Simulation summary

According to DFT (r2SCAN), Te2Se [C2] has a calculated band gap of 0.24 eV. According to DFT (LDA), a 2D slab of Bi1 Sb1 Se3 has an electron affinity χ of 5.40 eV.